With spin-polarised G0W0 from HSE06, we obtain for MgMn2SnO6 (R3) (start: HSE06) a margin from the conduction edge up to the lowest empty d level by G0W0 from HSE06 of 0.00 eV.